Calculated properties

With optB88-vdW, we obtain for ordered CsCl$_{0.25}$Br$_{0.75}$ (No. 221) a volume per atom of 45.8 Å³/atom.
Calculations on Nb$_4$VMo (No. 164) with r2SCAN yield a volume per atom of 16.8 Å³/atom.
With r²SCAN+rVV10, we obtain for ordered CrSe$_{1.25}$S$_{0.75}$ (No. 8) a volume per atom of 18.1 Å³/atom.
Calculations on ZrAuIn (No. 216) with LDA yield a volume per atom of 21.5 Å³/atom.
Calculations on ZrVSn (No. 139) with SOGGA11 yield a volume per atom of 20.6 Å³/atom.
With r²SCAN+SOC, we obtain for BaMg$_2$AgAl (No. 107) a volume per atom of 27.1 Å³/atom.
With PET-OMat-S (machine-learned potential), we obtain for Nb2NiAl3 (R-3m) a volume per atom of 15.0 Å³/atom.
With PBEsol, we obtain for NaLiAu$_2$Pb$_2$Te$_4$ (No. 3) (-2% uniaxial strain along [100]) a volume per atom of 29.2 Å³/atom.
Calculations on NiAs-type barium oxide with PBEsol yield a volume per atom of 19.9 Å³/atom.
With SG4, we obtain for CuAsTe (No. 31) a volume per atom of 20.4 Å³/atom.
Calculations on ZnCuAg$_4$ (No. 12) with HSE06 yield a volume per atom of 16.3 Å³/atom.
Calculations on Na$_2$SrPbBr$_6$ (No. 146) with r²SCAN+rVV10+SOC yield a volume per atom of 32.6 Å³/atom.
Calculations on TiPdNiGa (F-43m) with PBEsol yield a volume per atom of 13.6 Å³/atom.
Calculations on Sc$_2$CF$_2$ (No. 166) with HSE06+D3 yield a volume per atom of 13.3 Å³/atom.
With r2SCAN, we obtain for Mg2Hf2Ti (I4/mmm) a volume per atom of 21.2 Å³/atom.
With SevenNet-l3i5 (machine-learned potential), we obtain for Ba3InO (Pm-3m) a volume per atom of 34.3 Å³/atom.